DFT results

Calculations on a single gas-phase pair of neutral Si and Sb atoms (energetically most favorable electronic state identified) with scalar-relativistic r²SCAN (remark: the basis may hold a barely bound electron too tightly) yield an energy of the next electron configuration found above the lowest (0.4 Å apart) of 0.03 eV. Calculations on the gas-phase dissociation Ti(NH2)2(NMe2) → Ti(NH2)(NMe2) + NH2 with B2GP-PLYP-D3(BJ)//ωB97X-D3(BJ) (remark: not checked against measurements; a structure keeps a stray imaginary mode) yield a bond dissociation energy at 0 K of 4.12 eV. With rev-vdW-DF2, we obtain for the surface reaction MoF₆* + H* → MoF₅* + HF* on the Si-terminated Mo₃Si(110) surface (remark: this method puts whole depositions too far uphill) a reaction energy (each species adsorbed separately) of -0.26 eV. Calculations on interstitial N₂ in a-In₂O₃ (net charge 0, intact N₂ molecule, not metal-bound at either N) with DFT-r2SCAN (remark: a learned potential made the glass) yield a N-N bond length of 1.096 Å, a highest harmonic wavenumber of the defect's atoms, with the host held of 2364 cm-1 and a mean Bader charge of that N of -0.05 e. Calculations on an O atom (bonded to 1 In and 2 Zn at 1.96 to 2.03 Å) in amorphous In-Zn oxide (In:Zn = 1:1) (defect-free, quenched sample 1) with DFT-r2SCAN (remark: such values missed their lab check; a learned potential made the glass; the sign means little, as η is near 1) yield a quadrupole coupling C_Q of ¹⁷O of 2.92 MHz and a field-gradient asymmetry η of 0.93. With DFT-r2SCAN, we obtain for the Σ13 (431)[-111] symmetric tilt grain boundary in L12 Al3Sc (remark: not checked against measurements) a grain boundary energy of 1.148 J/m² and an excess volume per area of 0.48 Å. Calculations on gaseous [Al(SiMe3)3]2 with PBE0-D3(BJ) yield a shortest Al-Si distance (centre to ligand) of 2.490 Å, a longest Al-Si distance (centre to ligand) of 2.669 Å, an intrinsic atomic orbital charge on the central Al of 0.01 e, a Bader charge on the central Al of 1.82 e and a distance between the two central atoms of 2.608 Å. Calculations on a 5-atom Cu cluster on Ru(0001), with a full layer of H in fcc hollows (lowest total energy among the structures sampled, no cluster-surface reaction) with DFT-PBEsol (remark: the same calculation in r2SCAN+rVV10 missed its lab check; rests on an intact structure that is metastable against reacting with the surface) yield an energy to detach one atom as an isolated adatom of 0.68 eV and an energy to split into adsorbed clusters of 3 and 2 atoms of 0.65 eV. With detailed balance with unit sticking on rev-vdW-DF2, we obtain for the CHCHCHCHCHCHCHCH ring adsorbed on Cu(111) (remark: this method missed its lab check on binding energies) a log10 of the desorption rate constant in s⁻¹ (200 °C) of -1.1, a log10 of the desorption rate constant in s⁻¹ (300 °C) of 2.1 and a log10 of the desorption rate constant in s⁻¹ (400 °C) of 4.3. Calculations on Ti(NEtMe)4 adsorbed on α-cristobalite SiO2(101) with 4.9 single silanols per nm² (associative (non-dissociative) adsorption at 0.61 nm⁻²) with r²SCAN+rVV10 (remark: at best metastable, as a reacted form is lower in r2SCAN+rVV10) yield a shortest hydrogen bond (O-H···N, from the surface's H to the acceptor) of 1.73 Å, a largest change in Ti-N bond length on adsorption of 0.060 Å and a largest change in C-N bond length on adsorption of 0.021 Å. Calculations on the Ru_Co defect 0.1 Å beneath the Co/Si-terminated (100) surface of CoSi with rev-vdW-DF2 yield a height of Ru above the clean surface's top atoms of 0.15 Å, a displacement of Ru from the lattice site of 0.21 Å, a distance from Ru to the nearest Si of 2.38 Å, a distance from Ru to the nearest Co of 2.76 Å, a Bader charge of Ru of -0.84 e and a largest displacement of a host atom of 0.08 Å. With ωB97M-V//ωB97X-D3(BJ), we obtain for the gas-phase dissociative electron attachment e⁻ + i-C3F7CN → i-C3F7⁻ + CN (parent molecule: heptafluoroisobutyronitrile) (remark: not checked against measurements) a thermochemical threshold energy at 0 K of 2.33 eV. With r²SCAN+rVV10 on rescaled PBEsol geometries, we obtain for the (6 1̄ 1) facet of AlRu (space group Pm3̄m) (unreconstructed, vicinal to Al-ended (100), second lowest-energy edge termination in PBEsol at midway chemical potentials, whose least coordinated atom is Al with 4 neighbours, with 1 more Al atom per period than the crystal and its terraces would have) (remark: not checked against measurements) a surface energy (chemical potentials midway between the pure elements' limits) of 2.09 J/m2. With harmonic transition-state theory on r²SCAN+rVV10//rev-vdW-DF2, we obtain for Ta(NH₃)Cl₄* → Ta(NH₂)Cl₄* + H* on the N-terminated ε-TaN(101̄1) surface (remark: the same calculation in rev-vdW-DF2 missed its lab check on barriers; a bond is so stretched that an adsorbate may be little more than its pieces) a log10 of the backward rate constant in s⁻¹ (300 °C, per site at unit coverages) of -6.0. With ωB97M-V//ωB97X-D3(BJ), we obtain for gaseous ZnCl(NSi2H6) (name: chloro(disilylamido)zinc) (remark: not checked against measurements) a vertical ionization energy of 9.69 eV, an adiabatic ionization energy of 9.16 eV, an adiabatic electron affinity of 1.03 eV and an anion vertical detachment energy of 2.44 eV. With r²SCAN+rVV10, we obtain for the reaction H2O(g) → OH* + H* (dissociative adsorption) at the two atoms of one dimer (bare Si and bare Si) on clean Si(001)-(2×1) surface (surface supercell of 2.36 nm²) a length of the new O-Si bond in the product of 1.65 Å and a length of the new H-Si bond in the product of 1.49 Å.